{"compound": "Be3Ta on amorphous HfO2", "method": "r²SCAN", "remark": "a learned potential made the glass", "vacuum work function of the separated metal slab [eV]": 4.086, "work of separation with slabs frozen at the interface geometry [J/m^2]": 3.327}
{"compound": "ZrO2 (001) (baddeleyite type)–Ru (0001) interface", "method": "r²SCAN+rVV10", "remark": "this method failed a lab check: a work of adhesion's change between two substrates", "W_sep [J/m^2]": 1.67, "adhesion work (no more than twice the surface energy of the metal) [J/m^2]": 1.67, "contact angle θ [°]": 119}